{"formula": "Ir3Sn2Pb", "sg": "R32, rhombohedral", "xc": "r2SCAN", "density of states within about 0.4 eV of the Fermi level [states/eV per atom]": 0.434}
{"formula": "CdNiC2O6", "sg": "R-3", "case": "-1% biaxial strain in the (0001) plane", "xc": "PBEsol", "largest spin moment on one atom [μB]": 1.590, "energy relative to the unstrained cell [meV/atom]": 1.477, "mean in-plane stress, positive in tension [GPa]": -2.367}
{"formula": "IrCuAl4", "sg": "P4/mcc, tetragonal", "xc": "HSE06", "volume [Å³ per atom]": 15.7}
{"formula": "NaBa2TaO5", "sg": "Immm", "xc": "PBEsol", "mean electron mass [electron masses]": 0.49}